Computed values

formula, space group, theory, result
NiSc2Y, Immm, DFT (r2SCAN), bandwidth of hyperbolic dispersion 0.00 eV; mean imaginary part of the interband dielectric function from 800 to 2500 nm 28
KTl3Zn2F8, P-3m1, r2SCAN+SOC, valence-band spin-splitting energy 0.00 meV; coefficient α of the SOC-induced valence-band spin splitting 0.00 eV Å; magnitude of the conduction-band spin splitting 0.00 meV; k-linear conduction-band spin-splitting coefficient 0.00 eV Å